Calculated properties

Task: estimate the RPBE ΔSCF on r²SCAN+rVV10 geometries result for a surface Mo atom (bonded to O and 10 Mo, and to S of the adsorbate; 1.1 Å below the adsorbate-free surface's top heavy atom) beside intact adsorbed HexSH on Mo(110), with half a layer of O in threefold hollows (2×1) (coverage 0.89 per nm²) (remark: its lab check passed, but had no case like this; at best metastable, as a reacted form is lower).
Answer: Mo 3d5/2 core-level binding energy (CLBE, Fermi-level reference, aligned to one measured peak) 228.07 eV and ΔEB(Mo 3d5/2) relative to the substrate line 0.18 eV